DFT results

Within WC, Mg₂ScCu in F4̄3m is found to have a density of electronic states g(E) within roughly 0.2 eV on either side of the Fermi level of 0.625 states/eV per atom and a mean Fermi velocity ⟨v_F⟩ of 3.849 10⁵ m/s.